PET-OMAD-S (machine-learned potential) gives a 2D form of Mo2Se2STe a mixing energy relative to isostructural Mo2S3Te and Mo2Se3Te sheets of 2.304 meV atom⁻¹.

RPBE gives a 2D form of Mo4Se5STe2 (remark: doubtful: it includes the strain energy of another functional's geometry) a mixing energy relative to isostructural Mo2S3Te and Mo2Se3Te sheets of 1.312 meV atom⁻¹.